DFT results

post-reaction complex of the gas-phase ligand exchange Pt(acac)2 + BCl₃ → Pt(acac)Cl + BCl₂OC(CH₃)(CHC(CH₃)(O)), singlet; acac: acetylacetonate by ωB97X-D3(BJ) → interatomic distance R(Pt-O) for the bond cleaved during the reaction 3.29 Å, Pt-O Mayer bond order (bond broken by the reaction) 0.00, interatomic distance R(B-Cl) for the bond cleaved during the reaction 4.02 Å, B-Cl Mayer bond order (bond broken by the reaction) 0.00, separation of the platinum and chlorine atoms between which the reaction forms a bond 2.28 Å, Pt–Cl Mayer BO (bond made in the reaction) 0.82
post-reaction complex of the gas-phase ligand exchange Pt(acac)2 + SiCl₄ → Pt(acac)Cl + SiCl₃OC(CH₃)(CHC(CH₃)(O)), singlet; acac: acetylacetonate by ωB97X-D3(BJ) → interatomic distance R(Pt-O) for the bond cleaved during the reaction 3.37 Å, Pt-O Mayer bond order (bond broken by the reaction) 0.00, interatomic distance R(Si-Cl) for the bond cleaved during the reaction 2.45 Å, Si-Cl Mayer bond order (bond broken by the reaction) 0.56, separation of the platinum and chlorine atoms between which the reaction forms a bond 2.29 Å, Pt–Cl Mayer BO (bond made in the reaction) 0.64